Formula	Symmetry	Case	Functional	Result
cubic Nb3Rh	Fm-3m	-	RPA@r2SCAN	E_f -0.2 eV/atom
orthorhombic Mg2Pd2Al	Immm	+1.5% uniaxial deformation along [001], cell otherwise fixed	PET-OMAD-S (machine-learned potential)	lowest optical phonon frequency at Γ (imaginary shown as negative) 68.57 cm^-1
monoclinic CaPdCl5	C2/c	-	DFT-HSE06	E_f -1.3 eV/atom
CaMgGa2	Fm-3m	-	DFT-PBEsol	V/N 21 Å³ per atom
RbLiHgTe	F-43m	-	DFT-HSE06	calculated lowest direct bandgap 1.934 eV
Zr2Mo3N5	P-6m2	-	PET-MAD-S 1.6 (machine-learned potential)	lowest optical phonon frequency at Γ (imaginary shown as negative) 78.77 cm^-1
Pd9Mg2Zn	P-3m1	-	PET-MAD-S 1.6 (machine-learned potential)	compression modulus 132 GPa
orthorhombic Sr2GaSn	Amm2	-	DFT-r2SCAN	V/N 33 Å³ per atom